Task: estimate the r²SCAN+rVV10 result for InSbS₃ (space group Cmc2₁).
Answer: magnetic moment 0.00 μB per atom

Task: estimate the r2SCAN meta-GGA result for La₄WSi₅O₁₈ (space group Pm).
Answer: magnetic moment 0.07 μB per atom

Task: estimate the r2SCAN meta-GGA result for bcc elemental chromium.
Answer: magnetic moment 0.00 μB per atom

Task: estimate the r²SCANh result for PbCu₁₆Hg₇Ge₈S₃₂ (space group Cm).
Answer: magnetic moment 0.00 μB per atom

Q: What does r²SCAN0 give for Ba16Zr7RuO32 (space group P4/mmm) (remark: the magnetic order is undecided)?
A: The magnetic moment is 0.04 μB per atom.

Task: estimate the HSE06 hybrid DFT result for Sr₂ZnTeO₆ (space group C2/m).
Answer: magnetic moment 0.00 μB per atom

Task: estimate the r²SCAN+rVV10 result for Li₃PS₄ (lithium tetrathiophosphate) (space group I4̄2m).
Answer: magnetic moment 0.00 μB per atom

Q: What does r2SCAN meta-GGA give for Ti₂Mn₃Si (titanium manganese silicide) (space group P6₃/mmc) (remark: the magnetic order is undecided)?
A: The magnetic moment is 0.20 μB per atom.

Q: What does revTPSS give for MnNi₅ intermetallic (space group Cmmm)?
A: The magnetic moment is 1.06 μB per atom.

Q: What does DFT-LDA give for YIr3B2 (space group P6/mmm)?
A: The magnetic moment is 0.00 μB per atom.

Task: estimate the HSE06 hybrid DFT result for Cs2CdSe2 (space group Ibam).
Answer: magnetic moment 0.00 μB per atom

Task: estimate the r2SCAN meta-GGA result for Sr₂NiRh₂ intermetallic (space group Cmce) (remark: the magnetic order is undecided).
Answer: magnetic moment 0.00 μB per atom

Task: estimate the r²SCAN+rVV10 result for Zn₃BeSe₄ (zinc beryllium selenide) (space group P4̄3m).
Answer: magnetic moment 0.00 μB per atom

Task: estimate the r2SCAN meta-GGA result for ScHf2N3 (space group P63mc).
Answer: magnetic moment 0.00 μB per atom

Q: What does vdW-DF3-opt2 give for Sc₂Cl₃ (scandium sesquichloride) (space group C2/m)?
A: The magnetic moment is 0.00 μB per atom.

Q: What does r2SCAN meta-GGA give for ZnGa4P4S (space group R3m)?
A: The magnetic moment is 0.00 μB per atom.

Task: estimate the HSE06 hybrid DFT result for Ba3Zn3(TeO6)(PO4)2 (space group P321).
Answer: magnetic moment 0.00 μB per atom

Q: What does r2SCAN meta-GGA give for Zr5GeSb3 (space group P63/mcm)?
A: The magnetic moment is 0.00 μB per atom.

Task: estimate the optB86b-vdW result for Ta₃Te₂ (tantalum telluride) (space group I4/mmm).
Answer: magnetic moment 0.00 μB per atom

Q: What does r2SCAN meta-GGA give for CsK₂Sc(PO₄)₂ (space group P3̄m1)?
A: The magnetic moment is 0.00 μB per atom.

Task: estimate the r²SCAN0 result for Mg₇Sc₁₆VO₃₂ (magnesium scandium vanadium oxide) (space group P4̄3m) (remark: the magnetic order is undecided).
Answer: magnetic moment 0.05 μB per atom

Q: What does r2SCAN meta-GGA give for CaHf₂₇Zr₂₆N₅₄ (calcium hafnium zirconium nitride) (space group P1̄)?
A: The magnetic moment is 0.00 μB per atom.

Q: What does r²SCAN+rVV10 give for Zr₁₀Ga₃Sb₃ (zirconium gallium antimonide) (space group P6̄2m)?
A: The magnetic moment is 0.00 μB per atom.

Q: What does r²SCANh give for Ti15Sn8SiO48 (space group C2)?
A: The magnetic moment is 0.00 μB per atom.